According to SevenNet-0 (machine-learned potential), La1 Na1 O6 Zr2 [Pmm2] (remark: without LO-TO splitting) has a highest optical phonon frequency at Γ of 738 cm-1.